First-principles data

At the r2SCAN+U level, GaVO$_{4}$ (gallium vanadate) in I$\bar{4}$, tetragonal shows a net spin moment of 0.0 μB/atom.